Computed values

crystal; symmetry; case; method; result
CuKNa4O2Se; No. 123; -; MACE-MPA-0+D3(BJ) (machine-learned potential); lowest optical phonon frequency at Γ (imaginary shown as negative) 46.85 cm^-1
Ir3Zn; No. 187; same cell size and shape as Co3Zn; HSE12; "DOS within ~0.2 eV of E_F 0.538 states/eV per atom; mean magnitude of the group velocity on the Fermi surface 5.876 10⁵ m/s"